Computed values

HSE12 run on tetragonal K₂AlH₅ (P4/mmm, no. 123) (remark: without LO-TO splitting) finished: highest optical phonon frequency at Γ = 1530 cm-1